Ti2CBi2 in R-3m by DFT-r2SCAN -> mass per unit volume 8.50 g/cm^3, decomposition energy ΔE_d (compound minus competing phases) 2 meV atom⁻¹, atomisation energy per atom 4.85 eV per atom, DOS at the Fermi level 0.48 per eV per atom
SrIrZn in Cmcm by DFT-r2SCAN -> rigidity modulus 32 GPa, tensile modulus 86 GPa